DFT results

HSE06-D3(BJ)//r²SCAN+rVV10 predicts that the reaction Zr* + NH3(g) → Zr(NH3)* at a top Zr atom (originally bonded to 6 F) on amorphous-state ZrF4 (1.39 nm² cell) (remark: not checked against measurements; one site of one small amorphous model) has a reaction energy of the ligand's uptake of -1.57 eV.
transition-state theory on RPBE with PBEsol's prefactor predicts that a Na adatom on Hf(0001) (remark: the same calculation in r2SCAN+rVV10 missed its lab check on barriers; the slab's magnetism may be an artefact; only a scale, as the barrier is under 3 kT) has a rate per path of hopping in the easiest direction (25 °C) of 6.4e+11 s⁻¹, a rate per path of hopping in the easiest direction (100 °C) of 7e+11 s⁻¹, a rate per path of hopping in the easiest direction (250 °C) of 7.8e+11 s⁻¹ and a rate per path of hopping in the easiest direction (400 °C) of 8.3e+11 s⁻¹.
PBEsol on HSE06 geometries predicts that Sc substituting for Si next to a vacant C site in 4H-SiC (4H polytype, charge 0, spin 1/2, on the hexagonal site of C and the quasi-cubic site of Si, about Cs symmetry, nucleus: C with 4 Si at 1.88 to 1.92 Å and 1 Sc at 2.91 Å, 1.88 Å from the atom with the most spin) has an isotropic ¹³C hyperfine coupling a of 28.4 MHz, an axial ¹³C hyperfine coupling b (A∥ = a + 2b) of 5.92 MHz and a net spin on the atom (in its Voronoi cell) of 0.064 electrons.
HSE06//r²SCAN+rVV10 gives H/GaN(10-10) with 18.3 H atoms nm⁻² adsorbed on the originally clean surface (0.99 nm² cell) (remark: a rebuilt layer, which a real surface needn't reach) a highest occupied level of the slab's upper half (relative to vacuum) of -7.30 eV and a lowest unoccupied level of the slab's upper half (relative to vacuum) of -2.58 eV.
r²SCAN ΔSCF on r²SCAN+rVV10 geometries gives a surface Cu atom (bonded to 7 Cu, and to Si of the adsorbate; level with the adsorbate-free surface's top heavy atom) beside the adsorbed product of the step SiH4 → SiH3* + H* on clean Cu(110) surface (coverage 0.93 per nm²) (remark: its lab check passed, but had no case like this; the product may have lower forms) a core-level Cu 2p3/2 binding energy (from the Fermi level, calibrated to one measured line) of 932.59 eV, a core-level Cu 2p3/2 binding-energy shift (relative to the substrate's own line) of -0.21 eV, an initial-state part of the Cu 2p3/2 shift (relative to the substrate's own line) of -0.49 eV and a final-state (screening) part of the Cu 2p3/2 shift (relative to the substrate's own line) of 0.28 eV.
r²SCAN-D4//ωB97X-D3(BJ) gives the gas-phase ligand exchange PtH2(MeCp)(CH3) + SiH4 → PtH3(MeCp) + SiH3CH3 (remark: not checked against measurements; a far lower saddle may exist) an activation enthalpy at 298 K (from separated reactants, singlet path) of 167.1 kJ/mol.
r²SCAN with a full core hole predicts that an O atom (neighbours Zn at 1.93 Å (which has 4 O), Zn at 1.99 Å (4 O), Zn at 2.04 Å (4 O), Zn at 2.07 Å (5 O)) in amorphous indium zinc oxide with an atomic In:Zn ratio of 1:5 (defect-free, quenched sample 2, 1 eV broadening, energy scale calibrated to ZnO's measured peak) (remark: not checked against measurements; a learned potential made the glass) has a peak cross-section of the O K-edge absorption (1st of 4 peaks) of 0.94 Mb, a peak cross-section of the O K-edge absorption (2nd of 4 peaks) of 0.97 Mb, a peak cross-section of the O K-edge absorption (3rd of 4 peaks) of 0.64 Mb and a peak cross-section of the O K-edge absorption (4th of 4 peaks) of 0.39 Mb.
r²SCAN gives an O atom (bonded to 4 In; 3.05 Å from the defect) at interstitial H (charge +1; as a hydroxyl; nearest metals Zn at 2.4 Å, In at 2.6 Å, In at 2.8 Å, In at 2.9 Å and In at 3.0 Å) in amorphous indium zinc oxide with an atomic In:Zn ratio of 2:1 (remark: such values missed their lab check; a learned potential made the glass; the structure isn't a minimum in HSE06) a quadrupole coupling C_Q of ¹⁷O of 3.33 MHz and a field-gradient asymmetry η of 0.50.